Compound  Theory  Shear modulus [GPa]  Young's modulus [GPa]
tapiolite-(Mn) (MnTa$_2$O$_6$)  r2SCAN+U  89  231